[r²SCAN-D4/SMD//B3LYP-D4] aq. HO2⁻ oxidation of SiH2(SiH3)-SiH3 (Si-Si bond, Si cluster model), multistep oxidation in 1 M etchant with 4 extra explicit solvent waters (remark: this method missed its lab check): ΔG of the reactant complex vs. separated reactants (25 °C) = 20.5 kJ mol⁻¹, Gibbs free energy of the first transition state (Si-O bond formation) relative to the separated reactants at 25 °C = 35.1 kJ mol⁻¹, relative Gibbs energy of the intermediate (bond unbroken, 25 °C, separated reactants = 0) = 18.9 kJ mol⁻¹, ΔG(25 °C) for separated reactants → TS2 (Si–Si and O–O cleavage with Si–O formation and H transfer) = 28.8 kJ mol⁻¹, Gibbs free energy of the product complex relative to the separated reactants at 25 °C = -482.8 kJ mol⁻¹